## MoPt$_5$V$_4$ (#123), (101) surface plane, 10.6 Å film
DFT-PBEsol results
magnetic moment per atom: 0.2 μ_B/atom

## Sc$_2$SeTe (#187), neutral interstitial He (He$_{\mathrm{i}}$), 36-atom cell, from the pure elements
MS0 results
remark: doubtful: it includes the strain energy of another functional's geometry
formation energy: 1.5 eV

## C$_4$Mo$_3$W (#31), neutral C vacancy (V$_{\mathrm{C}}$) (next to 4 Mo and 2 W), 32-atom cell
DFT-r2SCAN results
average nearest-neighbor outward relaxation at the defect site: 0.016 angstrom
largest host-atom relaxation distance: 0.032 angstrom

## NiSi$_3$V$_{12}$ (#47), neutral Si-on-vanadium antisite defect (Si$_{\mathrm{V}}$) (site 1 of 5), 32-atom cell
HISS results
electronic density of states near the Fermi level (within about 0.4 eV): 0.599 states/eV per atom

## BiI$_2$O$_2$Y (#99)
MACE-MPA-0+D3(BJ) (machine-learned potential) results
G$_H$: 24.16 GPa
Hill Young's modulus E$_H$: 59.45 GPa
elastic stiffness c11: 113.3 GPa
elastic stiffness c12: 34.02 GPa
elastic stiffness c13: 13.91 GPa
elastic stiffness c33: 36.97 GPa

## AgGe$_4$Ir$_3$La$_2$ (#21), Ni-for-Ir substitution (Ni$_{\mathrm{Ir}}$) (4-fold site), 1 in 9
DFT-PBEsol results
electronic density of states near the Fermi level (within about 0.4 eV): 0.605 states/eV per atom

## Nb$_3$Si$_2$ (#127), Bi-for-Si substitution (Bi$_{\mathrm{Si}}$), 1 in 12
HISS results
electronic density of states near the Fermi level (within about 0.4 eV): 0.416 states/eV per atom

## Sr2Au2Al (Fdd2), neutral O interstitial, 30-atom cell, from the pure elements
SOGGA results
remark: doubtful: it includes the strain energy of another functional's geometry
formation energy: -4.6 eV

## As$_2$STe$_2$ (#166), two-dimensional crystal, 2 layers
DFT (LDA) results
calculated E$_{gap}$: 0.8 eV

## Mg$_2$S$_3$Se$_3$Zn$_4$ (#6), Cl-for-Se substitution (Cl$_{\mathrm{Se}}$) (site 3 of 3), 1 in 6
SevenNet-l3i5 (machine-learned potential) results
substitution energy: 0.0 eV

## AlB$_2$Ga$_2$P$_5$ (#8), (010) surface plane, 5.3 Å film
DFT-r2SCAN results
IP: 5.6 eV

## ErPt (#62), (010) surface plane, 4.4 Å film
DFT-PBEsol results
electronic density of states near the Fermi level (within about 0.2 eV): 3.918 states/eV per atom
degree of spin polarisation around E$_F$: -87.90 %
maximum atom-resolved spin moment: 2.536 μB

## Cr$_3$MoTi$_2$ (#123)
PBEsol+SOC results
electronic density of states near the Fermi level (within about 0.4 eV): 1.338 states/eV per atom

## CrNb (#221)
DFT-HSE06 results
electronic density of states near the Fermi level (within about 0.4 eV): 0.834 states/eV per atom

## AsSc$_5$Te$_5$ (#12), (100) surface plane, 12.0 Å film
DFT-PBEsol results
work function: 4.0 eV

## τ4-Al$_3$FeSi$_2$ (#60), Ni-for-Fe substitution (Ni$_{\mathrm{Fe}}$), 1 in 4
DFT-PBEsol results
electronic density of states near the Fermi level (within about 0.4 eV): 0.240 states/eV per atom

## Co$_4$Cu$_3$Ni$_3$ (#156), Al-for-Co substitution (Al$_{\mathrm{Co}}$) (site 3 of 4), 25% Al
DFT-HSE06 results
remark: doubtful: the run may have ended in a false, metastable or unconverged electronic or spin state
electronic density of states near the Fermi level (within about 0.4 eV): 0.326 states/eV per atom
degree of spin polarisation around E$_F$: -28.51 %
net spin magnetic moment per cell: 7.774 μB
maximum atom-resolved spin moment: 2.056 μB

## AsGa$_2$P (#123)
DFT-PBEsol results
atomic volume: 18 Å^3/atom

## CoMnSi$_2$ (#123), neutral Co-on-Mn antisite defect (Co$_{\mathrm{Mn}}$), 32-atom cell, from the pure elements
SOGGA results
remark: doubtful: it includes the strain energy of another functional's geometry
formation energy: 0.3 eV

## Ag$_2$Ba$_2$CoO$_2$Se$_2$ (#139), (100) surface plane, 4.0 Å film
DFT (LDA) results
magnetic moment per atom: 0.3 μ_B/atom

## AgCu$_4$Zn$_5$ (#123), (110) surface plane, 6.0 Å film
DFT-PBEsol results
work function: 4.6 eV

## Sc$_3$Y$_4$ (#139)
DFT (LDA) results
electronic density of states near the Fermi level (within about 0.2 eV): 1.629 states/eV per atom

## Ga$_5$Ge$_6$O$_{30}$Sc$_7$ (#1)
MACE-MPA-0 (machine-learned potential) results
formation energy per atom: -2.5 eV atom⁻¹

## NaLiZnTe2 (P3m1), (11-20) surface, 8.8 Å film
r²SCAN+SOC results
remark: doubtful: it includes the strain energy of another functional's geometry
surface energy per unit area: 0.3 J m⁻²

## IrNi$_2$Sc$_4$ (#166), (0001) surface plane, 21.5 Å film
DFT (LDA) results
calculated E$_{gap}$: 0.0 eV

## CZTSe (#121), B-for-Sn substitution (B$_{\mathrm{Sn}}$), 1 in 4
DFT-HSE06 results
calculated widest DOS gap near the Fermi level E$_F$: 0.780 eV
calculated E$_{LUMO}$ − E$_{HOMO}$: 0.000 eV
measured: undoped Cu2ZnSnSe4 (I-4): band gap 0.96 eV (300 K, direct, optical absorption)

## Ni2AuIn4, (10-11) film, about 7 Å thick (on the ordered crystal's own axes), with Bi for the outermost In
DFT-HSE06 results
electronic density of states near the Fermi level (within about 0.2 eV): 0.387 states/eV per atom

## K2NiF4-type dicalcium silicate (#139), Se-for-O substitution (Se$_{\mathrm{O}}$) (next to 2 Si), 1 in 20
PBE0 results
calculated widest DOS gap near the Fermi level E$_F$: 5.971 eV
calculated E$_{LUMO}$ − E$_{HOMO}$: 5.971 eV

## BNi$_2$RhSc (#123), neutral B vacancy (V$_{\mathrm{B}}$), 30-atom cell
DFT-r2SCAN results
electronic density of states near the Fermi level (within about 0.4 eV): 0.485 states/eV per atom

## cubic potassium cadmium fluoride
WC results
calculated E$_{gap}$: 3.0 eV

## CN$_7$Nb$_3$Ti$_5$ (#8), W-for-Ti substitution (W$_{\mathrm{Ti}}$) (site 3 of 4), 1 in 10
DFT-PBEsol results
substitution energy: 3.3 eV

## NiHgF6 (R-3), Ir substituting for Ni, 1 in 4
vdW-DF-cx results
net spin magnetic moment per cell: 1 μB
maximum atom-resolved spin moment: 0.735 μB